Calculated properties

[DFT-r2SCAN] Y2Ag3In (Fmmm, #69): formation energy = -0.36 eV per atom
[r²SCAN+rVV10] CsBiSiS4 (P21/c): formation energy = -0.97 eV per atom
[DFT-r2SCAN] ZrNi2Al3 (P6/mmm, #191): formation energy = -0.62 eV per atom
[r²SCAN+rVV10] CsAgHgTe2 (C2/m, #12): formation energy = -0.54 eV per atom
[r²SCAN+rVV10] Ba2Hf3S8 (C2/m, #12): formation energy = -2.03 eV per atom
[DFT-r2SCAN] TiFe3 (P4/mmm, #123): formation energy = -0.12 eV per atom
[DFT-r2SCAN] CaLa2Mg9 (R-3m, #166): formation energy = -0.09 eV per atom
[r²SCAN+rVV10] Fr4ZnP2 (R-3m): formation energy = -0.47 eV per atom